Calculations on Mg₂TaPt₃ (No. 123) with r2SCAN (remark: metallic, and in good metals electrons carry most of the heat) yield a κe (Wiedemann–Franz, 300 K) of 72 W/m-K, a ratio of bulk to shear moduli (K/G) of 2.05, a P-wave velocity VP of 4.31 km s⁻¹, a shear sound velocity of 2.34 km s⁻¹, a Debye sound velocity vD of 2.61 km s⁻¹, a Debye temperature of 310 K and a minimum lattice thermal conductivity κ_min of 0.80 W/m-K.
With r²SCAN+rVV10, we obtain for Ca₅Sn₃Br₁₆ (No. 8) a volume of 34.0 Å³/atom.
With r2SCAN, we obtain for KPrO₂ (No. 166) an average atomic basin volume of potassium from Bader analysis of 19.7 Å^3, an average atomic basin volume of praseodymium from Bader analysis of 18.1 Å^3 and an average atomic basin volume of oxygen from Bader analysis of 17.4 Å^3.
With r2SCAN, we obtain for HfCo₄In (No. 216) an electric field gradient Vzz at Hf of 0.00 ×10²¹ V/m², an electric field gradient Vzz at Co of -4.12 ×10²¹ V/m², a Co quadrupolar asymmetry parameter ηQ of 0.00, a magnitude of e²qQ/h at the Co site of 41.8 MHz, a maximum cobalt nuclear quadrupole resonance (NQR) frequency of 8.96 MHz and an electric field gradient Vzz at In of 0.00 ×10²¹ V/m².